DFT results

- α-cristobalite SiO2(101) surface with 4.9 single silanol groups per nm², band of the Si-O stretch of OH bonded to Si (mixed with the motion of the slab's own bonds; 4 modes per cell) at the reacting site after the step O-H* + SiMe3Cl → O-SiMe2Cl* + CH4, cell area 1.6 nm²: rev-vdW-DF2 (remark: such values missed their lab check in r2SCAN+rVV10; the product may have lower forms) harmonic wavenumber (intensity-weighted mean) 946 cm-1